Calculated properties

| compound | theory | result |
|---|---|---|
| O/V(110) | RPA (GPAW) | E_ads(O) at 1/4 ML -5.03 eV; differential O adsorption energy from 1/4 to 1/2 ML -4.55 eV; differential O adsorption energy from 1/2 to 1 ML -3.48 eV |
| -2%-strained Pt/Ag/Au(111) surface (one Pt layer) with adsorbed oxygen | PET-MAD (a learned potential) | E_ads(O) at 1/4 ML -2.44 eV; differential O adsorption energy from 1/4 to 1/2 ML -1.49 eV; differential O adsorption energy from 1/2 to 1 ML -0.114 eV; perpendicular O vibrational frequency at 1/4 ML 396 cm^-1 |
| O/Sc(0001) | r2SCAN (our DFT code, four layers) | E_ads(O) at 1/4 ML -6.84 eV; adsorbate-induced work function change at 1/4 ML -0.037 eV; perpendicular O vibrational frequency at 1/4 ML 285 cm^-1 |
| oxygen on a monolayer of W on Ir on Pt(111) at +0.6% strain | PET-MAD (a learned potential) | E_ads(O) at 1/4 ML -5.47 eV; differential O adsorption energy from 1/4 to 1/2 ML -5.54 eV; differential O adsorption energy from 1/2 to 1 ML -5.00 eV; perpendicular O vibrational frequency at 1/4 ML 529 cm^-1 |
| atomic oxygen on the Rh monolayer supported on Pd/Ir(111) | PET-MAD (a learned potential) | E_ads(O) at 1/4 ML -3.34 eV; differential O adsorption energy from 1/4 to 1/2 ML -2.68 eV; differential O adsorption energy from 1/2 to 1 ML -1.54 eV; perpendicular O vibrational frequency at 1/4 ML 505 cm^-1 |
| oxygen on a monolayer of Tc on Pd(111) at -4% strain | PET-MAD (a learned potential) | E_ads(O) at 1/4 ML -4.39 eV; differential O adsorption energy from 1/4 to 1/2 ML -4.16 eV; differential O adsorption energy from 1/2 to 1 ML -3.68 eV; perpendicular O vibrational frequency at 1/4 ML 513 cm^-1 |
| oxygen on a monolayer of Re on Ru(0001) at -2% strain | the mean of r2SCAN and BEEF-vdW | E_ads(O) at 1/4 ML -3.17 eV; differential O adsorption energy from 1/4 to 1/2 ML -3.09 eV; adsorbate-induced work function change at 1/4 ML 0.01 eV; perpendicular O vibrational frequency at 1/4 ML 563 cm^-1; ΔE for exchanging the top two layers in the presence of oxygen 0.13 eV atom⁻¹ |
| O/Fe(110) at -4.9% strain | r2SCAN (our DFT code) | E_ads(O) at 1/4 ML -3.62 eV; differential O adsorption energy from 1/4 to 1/2 ML -1.96 eV; differential O adsorption energy from 1/2 to 1 ML -1.18 eV; perpendicular O vibrational frequency at 1/4 ML 501 cm^-1 |
| +10%-strained Ru(1 ML)/Ir(111) surface with adsorbed oxygen | PET-MAD (a learned potential) | E_ads(O) at 1/4 ML -4.74 eV; differential O adsorption energy from 1/4 to 1/2 ML -3.79 eV; differential O adsorption energy from 1/2 to 1 ML -2.96 eV; perpendicular O vibrational frequency at 1/4 ML 402 cm^-1 |
| -2.5%-strained W(1 ML)/Nb(110) surface with adsorbed oxygen | PET-MAD (a learned potential) | E_ads(O) at 1/4 ML -5.28 eV; differential O adsorption energy from 1/4 to 1/2 ML -5.07 eV; differential O adsorption energy from 1/2 to 1 ML -4.37 eV; perpendicular O vibrational frequency at 1/4 ML 486 cm^-1 |
| O/Pd(111) at -4% strain | PET-MAD (a learned potential) | E_ads(O) at 1/4 ML -1.97 eV; differential O adsorption energy from 1/4 to 1/2 ML -1.15 eV; differential O adsorption energy from 1/2 to 1 ML 0.428 eV; perpendicular O vibrational frequency at 1/4 ML 495 cm^-1 |
| -4.5%-strained Al(1 ML)/Ag(111) surface with adsorbed oxygen | PET-MAD (a learned potential) | E_ads(O) at 1/4 ML -5.27 eV; differential O adsorption energy from 1/4 to 1/2 ML -5.68 eV; differential O adsorption energy from 1/2 to 1 ML -6.37 eV; perpendicular O vibrational frequency at 1/4 ML 420 cm^-1 |